First-principles data

CuInP2S6-type CuInP2Se6 monolayer, biaxially strained by -1%, optimized starting from a polar structure, up-polarized by PBEsol (remark: the same calculation in r2SCAN+rVV10 missed its lab check) -> height of the mobile cation above the layer's middle 1.296 Å
CuInP2S6-type AgLaP2Se6 monolayer, relaxed from a polar start, dipole pointing down by r²SCAN+rVV10 (remark: this method missed its lab check; another form is lower than the polar one) -> height of the mobile cation above the layer's middle 0.735 Å